Computed values

With HSE, we obtain for a Co-on-B substitution in c-boron nitride (charge +1, spin 1/2, about Cs symmetry, nucleus: B with 4 N at 1.55 to 1.56 Å, 2.65 Å from the atom with the most spin, mean of 2 alike) a ¹¹B nuclear quadrupole coupling eQV_zz/h of 0.40 MHz, an EFG asymmetry (V_xx − V_yy)/V_zz of 0.47, a Voronoi spin population of the atom of 0.007 electrons, a PAW-sphere s spin population of the atom of 0.001 electrons and a local p-channel spin population (PAW-sphere projection) of 0.004 electrons.